DFT results

CaLaCu4 (space group Immm) by DFT (r2SCAN) -> bandwidth of hyperbolic dispersion 0.00 eV, absorptive part ε2 of the interband dielectric function averaged from 800 to 2500 nm 37
TaNb12Rh3 (space group Pmmm) by DFT (r2SCAN) -> bandwidth of hyperbolic dispersion 0.00 eV, absorptive part ε2 of the interband dielectric function averaged from 800 to 2500 nm 73
Ir2Cu3Zn4 (space group C2/m) by DFT (r2SCAN) -> bandwidth of hyperbolic dispersion 0.00 eV, absorptive part ε2 of the interband dielectric function averaged from 800 to 2500 nm 41
MgCuIn (space group Pnma) by DFT (r2SCAN) -> bandwidth of hyperbolic dispersion 0.00 eV, absorptive part ε2 of the interband dielectric function averaged from 800 to 2500 nm 44
ScMgZr (space group P4/nmm) by DFT (r2SCAN) -> bandwidth of hyperbolic dispersion 0.00 eV, absorptive part ε2 of the interband dielectric function averaged from 800 to 2500 nm 51
CaIrZnAl (space group Amm2) by DFT (r2SCAN) -> bandwidth of hyperbolic dispersion 0.00 eV, absorptive part ε2 of the interband dielectric function averaged from 800 to 2500 nm 42
Ca3Pd4Ge4 (space group Immm) by DFT (r2SCAN) -> bandwidth of hyperbolic dispersion 0.00 eV, absorptive part ε2 of the interband dielectric function averaged from 800 to 2500 nm 34
K2Ni12As7 (space group P-6) by DFT (r2SCAN) -> bandwidth of hyperbolic dispersion 0.00 eV, absorptive part ε2 of the interband dielectric function averaged from 800 to 2500 nm 41
Hf4MnPd (space group P4/mmm) by DFT (r2SCAN) -> bandwidth of hyperbolic dispersion 0.00 eV, absorptive part ε2 of the interband dielectric function averaged from 800 to 2500 nm 37
Sr6ZnIn5 (space group Cmmm) by DFT (r2SCAN) -> bandwidth of hyperbolic dispersion 0.00 eV, absorptive part ε2 of the interband dielectric function averaged from 800 to 2500 nm 18
Ca2Rh3CuGe4 (space group P-4m2) by DFT (r2SCAN) -> bandwidth of hyperbolic dispersion 0.00 eV, absorptive part ε2 of the interband dielectric function averaged from 800 to 2500 nm 45
Mg3Zn9Al2 (space group Immm) by DFT (r2SCAN) -> bandwidth of hyperbolic dispersion 0.00 eV, absorptive part ε2 of the interband dielectric function averaged from 800 to 2500 nm 64